| Formula | Space group | Case | Theory | Remark | γ$_{surf}$ [J/m^2] |
|---|---|---|---|---|---|
| Ga$_{15}$TlAs$_{16}$ | I$\bar{4}$3m, cubic | (321)-oriented surface | DFT-r2SCAN | perhaps lowered by a distortion | 0.9 |
| AuCaSb | F$\bar{4}$3m, cubic | (210)-oriented surface | DFT-r2SCAN | - | 0.7 |